molybdenum disulfide (0001) (R3m)/barium magnesium niobate (0001) (P-3m1)
functional: r²SCAN+rVV10 with HSE06 band edges
Ev(film) - Ev(substrate): -0.04 eV
Ec(film) - Ec(substrate): -2.89 eV

palladium(001) deposited on yttrium tantalate (010) (M′-fergusonite type)
functional: r²SCAN+rVV10
equilibrium interface separation deq: 1.98 Å